tetragonal ordered Y2NiAl0.5Ga0.5 (space group P4/mmm); r²SCAN; lattice parameter along the a axis 3.449 Å; c 7.124 Å; ρ 5.582 g cm⁻³; average nearest-neighbor distance 2.979 Å; mean Ga–neighbor distance (14 nearest neighbors) 3.271 Å; mean Al–neighbor distance (14 nearest neighbors) 3.271 Å